Simulation summary

The neutral indium vacancy (site 6 of 6) in As₂In₆N₃P (Cm) (36 atoms per supercell, pure elements as reference) was studied in r2SCAN meta-GGA, where its formation energy equals 2.81 eV. Substitutional niobium on the vanadium site in Na₃O₃SV (R3c) (1/4 substitution) was studied in GGA-PBEsol, where its calculated widest gap near the Fermi level equals 3.121 eV and its calculated gap between filled and empty levels equals 3.121 eV. V2Pt2SSe7 (Pm) was studied in r2SCAN meta-GGA (remark: doubtful: the average over energy may be far from the value at the Fermi level itself, and can even change the other way), where its density of states within about 0.4 eV of the Fermi level equals 0.262 states/eV per atom. The (112̄0) surface plane of yttrium manganese carbide YMnC₂ (P6₃/mmc) (6.7-Å-thick slab) was studied in PBEsol+DMFT, where its largest lasting moment of a d shell in the paramagnet equals 2.595 μB and its largest instantaneous moment of a d shell equals 2.970 μB. Within GGA-PBEsol, neutral tin on the tellurium site (site 4 of 4) in zirconium tin telluride Zr₃SnTe₈ (P6₃mc) (24 atoms per supercell, pure elements as reference) is found to have a formation energy of 0.85 eV. Within GGA-PBEsol, Hf substituting for Y in Mg5La2Y (C2/m) (1 in 4) is found to have a lattice constant a of 7.228 Å, a lattice constant b of 7.223 Å, a lattice constant c of 8.891 Å, a mean distance from the doped site to its 8 nearest neighbours of 3.036 Å and a change in volume per atom of -1.668 %. Within HSE06 hybrid DFT, PuB2C (R-3m) is found to have a magnetic moment of 1.18 μB per atom. Substitutional palladium in bcc V (1/32 substitution) was studied in HSE06 hybrid DFT, where its substitution energy equals -1.38 eV. Within HSE06 hybrid DFT, La4AlSn3 (Pmm2) is found to have a density of states within about 0.4 eV of the Fermi level of 0.668 states/eV per atom. The neutral gallium vacancy (site 2 of 3) in Sc₂RhGa₈ intermetallic (Cmmm) (33 atoms per supercell, pure elements as reference) was studied in r2SCAN-L (remark: doubtful: it includes the strain energy of another functional's geometry), where its formation energy equals 0.85 eV. Substitutional hafnium on the manganese site in MnCo₂Al₄ intermetallic (R3̄m) (1/6 substitution) was studied in r2SCAN+rVV10 (remark: doubtful: it includes the strain energy of another functional's geometry), where its substitution energy equals 0.76 eV. Within r2SCAN+SOC, the neutral vanadium vacancy (site 1 of 2) in tantalum niobium vanadium carbide TaNb₃V₂C₃ (P3m1) (periodic cell with 36 atoms) is found to have a density of states within about 0.4 eV of the Fermi level of 0.493 states/eV per atom. Within r2SCAN meta-GGA, substitutional zirconium on the hafnium site in hafnium titanium niobium nitride HfTi₄NbN₆ (P4mm) (1/4 substitution) is found to have a density of states within about 0.4 eV of the Fermi level of 0.407 states/eV per atom. Substitutional lithium in diamond cubic Sn (1/32 substitution) was studied in PET-OMat-S (machine-learned potential), where its substitution energy equals 0.58 eV. Within GGA-PBEsol, the neutral oxygen interstitial in Mg₆RhAg₂ intermetallic (P3̄m1) (periodic cell with 36 atoms) is found to have a density of states within about 0.4 eV of the Fermi level of 0.352 states/eV per atom. FeSi (Pm-3m) was studied in GGA-PBEsol, where its density of states within about 0.4 eV of the Fermi level equals 0.502 states/eV per atom. Within HSE06 hybrid DFT, substitutional antimony on the germanium site (site 1 of 5) in Ge₅Mo₃Si₃V (Pm) (1/10 substitution) is found to have a substitution energy of 0.24 eV. Within HSE06 hybrid DFT, the (100) surface plane of SrCo₂Ga₂ intermetallic (I4/mmm) (8.3-Å-thick slab) (remark: doubtful: the run may have ended in a false, metastable or unconverged electronic or spin state) is found to have a magnetic moment of 0.60 μB per atom. A neutral O interstitial in YRhPtSi2 (I-4m2) (25-atom cell) was studied in r2SCAN+D3(BJ), where its density of states within about 0.4 eV of the Fermi level equals 0.459 states/eV per atom. The neutral yttrium vacancy in Y₂Fe₃Al intermetallic (R3̄m) (periodic cell with 24 atoms) was studied in HSE12 (remark: doubtful), where its net spin moment of the cell equals 29.42 μB. The (110) surface plane of Ga₂GeTe (I4̄2d) (4.2-Å-thick slab) was studied in PET-MAD-S 1.6 (machine-learned potential), where its surface energy equals 0.53 J/m². Within GGA-PBEsol, the (010) surface of ScCr2Te4 (C2/m) (9.9 Å film) is found to have a magnetic moment of 0.98 μB per atom. Within GGA-PBEsol, Au substituting for Ni (11-fold site) in Ni6HfGe4 (P-6m2) (1 in 18) is found to have a density of states within about 0.4 eV of the Fermi level of 0.493 states/eV per atom. Within r2SCAN-L, the neutral nitrogen vacancy (site 5 of 6) in hafnium zirconium nitride Hf₇ZrN₆ (Pm) (periodic cell with 28 atoms) is found to have a density of states within about 0.4 eV of the Fermi level of 0.391 states/eV per atom.